DFT results

dichromium boride (Fddd, orthorhombic), (012) face
functional: r2SCAN
surface energy: 3.29 J/m2

MnPtZn2 (Pmmn), (001) surface
functional: r2SCAN
surface energy: 1.20 J/m2

TiTa3O6 (R-3), (3-1-21) surface
functional: r2SCAN+rVV10
surface energy: 1.44 J/m2

Th3Ge2 (P4/mbm, tetragonal), (221) face
functional: r2SCAN
surface energy: 1.37 J/m2

NaSr2O (Cmme), (010) surface
functional: r2SCAN
surface energy: 0.28 J/m2

Ti3Zn3O (Fd-3m), (100) surface
functional: r2SCAN+rVV10
surface energy: 2.26 J/m2

AlSb (F-43m), (211) surface
functional: r2SCAN+rVV10
remark: may be polar
surface energy: 1.02 J/m2

Ni5Ga3 (Cmmm, orthorhombic), (221) face, non-spin-polarized
functional: r2SCAN
surface energy: 1.59 J/m2

CaPt4Ga2 (P42/mnm, tetragonal), (111) face
functional: r2SCAN
surface energy: 1.42 J/m2

Ba8Ca8Mo7SeF56 (P1, triclinic), (01-1) face
functional: r2SCAN+U
surface energy: 0.48 J/m2

SrMg8Al4 (I4/mmm), (110) surface
functional: r2SCAN
surface energy: 0.87 J/m2

hexagonal Sb2Te, (01-11) face
functional: rev-vdW-DF2
surface energy: 0.47 J/m2